## Co [P6₃/mmc], (0001) cleavage through a layer of substitutional Al on Co sites, aluminum sheet concentration 4.78/nm², equivalent to 1 in every 4 primitive planar cells, neutral supercell, split at an interlayer distance of 1.98 Å
RPBE on rescaled PBEsol geometries results
remark: not checked against measurements
change in rigid work of separation per Al atom relative to the pure crystal: -0.39 eV
ideal cleavage strength (rigid separation, estimated at the opening where the PBEsol stress peaks): 27.3 GPa
estimated change in peak cohesive stress (σ_max − σ_max,pure)/σ_max,pure at the PBEsol peak-traction opening: -5.6 %